silicon dicarbodiimide (Pn-3m, #224), point defect S(i) by the study of a defect (r2SCAN, against HSE06's band edges) => defect formation enthalpy at mid-gap E_F under the growth conditions most favourable to the defect 2.14 eV, formation energy of the interstitial with the Fermi level at midgap, referenced to the pure element 2.14 eV
BaTa2O6 (P-31m), (11-22) surface by r2SCAN => surface energy γ 0.72 J m⁻²
Fe6Ge2B (P-62m), (10-10) surface by r2SCAN (remark: on (10−10), next to Fe) => E_FS(H2 dissociation, adjacent fragments, r²SCAN) -1.24 eV
La3GaO6 (Cmc21) by HSE06 => calculated E_gap 5.47 eV
Ba8Ag7InTe8F8 (I-4m2, #119) by r2SCAN+rVV10 => magnetic moment per atom 0.00 μB/atom
UPt (Cmcm, #63), (010) surface plane by r2SCAN => surface energy γ 1.10 J m⁻²
La2Zn5Sn (Cmcm) by r2SCAN+rVV10 => magnetic moment per atom 0.00 μB/atom
TlGe3SbTe5 (R3m, #160) by r2SCAN+rVV10 => atomic volume 29.4 Å3/atom
ordered Ti3Sn0.75Ge0.25O8 (C2, #5), (11-1) surface plane by r2SCAN => surface energy γ 1.28 J m⁻²
CuZn2GaS4 (I-4, #82) by HSE06 => calculated E_gap 2.52 eV
NdCo9Ga4 (I4/mcm), (103) surface by r2SCAN => surface energy γ 1.80 J m⁻²
Fe7Al3 (C2/m, #12), (510) surface plane by r2SCAN => energy of hydrogen adsorption with the regularized-restored SCAN (r²SCAN) functional -0.94 eV, ΔE_ads(CH3) at the r²SCAN level 0.11 eV, E_ads(H) − E_ads(CH3) (r²SCAN) -1.05 eV
Hf4NiGa (P4/mcc), (210) surface, no spin by PBEsol => surface energy γ 2.14 J m⁻²
AgIn3As2Se2 (P-4m2, #115), neutral point defect V(Ag), Ag-rich by r2SCAN+rVV10 => formation enthalpy 0.77 eV
AcMg3Zn2 (P6/mmm, #191) by r2SCAN => compression modulus 48 GPa
Sr3W2O9 (C2/c, #15), point defect Mg(i) by r2SCAN (remark: may include the filling of a band, for that concentration alone) => single-atom magnesium binding energy in the host -0.10 eV
Mg3Rh2Cu (P-3m1, #164) by r2SCAN+rVV10 => weighted surface energy γ̄ (Wulff shape) 1.775 J m⁻², flatness of the Wulff polyhedron 1, particle elongation (Gibbs–Wulff construction) 1, sphericity Ψ of the equilibrium particle shape 0.95, 5 nm particle formation energy -0.169 eV/atom
BaBe(PO4)F (Cc) by r2SCAN => ρ 4.34 g/cm3, E_hull (compound itself excluded from the hull) -19 meV per atom, cohesive energy (E_coh) 5.86 eV/atom; vs experiment: BaBe(PO4)F (babefphite, P1): density 4.31 g/cm³ (measured specific gravity, natural mineral)
Y2IrO6 (P21/c, #14), (10-2) surface plane by r2SCAN+rVV10 => electron affinity E_ea calculated with a semilocal XC functional 5.95 eV, ionisation energy I at the semilocal level 6.58 eV
Mn5Si3O12 (C2/c, #15) by r2SCAN (remark: the magnetic order is undecided) => magnetic moment per atom 1.15 μB/atom
Sc3Rh4Cu (R-3m) by r2SCAN => compression modulus 158 GPa
Cs3P2I9 (P-3m1, #164), (10-11) surface plane by r2SCAN+rVV10 => surface energy γ 0.20 J m⁻²
Cu2ZnSnSe2S2 (Fmm2, #42), (100) surface plane by r2SCAN => energy of hydrogen adsorption with the regularized-restored SCAN (r²SCAN) functional 0.28 eV, energy of chlorine adsorption with the regularized-restored SCAN (r²SCAN) functional -0.98 eV, E_ads(H) − E_ads(Cl) (r2SCAN) 1.26 eV
CeRhGe3 (I4mm), (112) surface by r2SCAN => surface energy γ 1.09 J m⁻²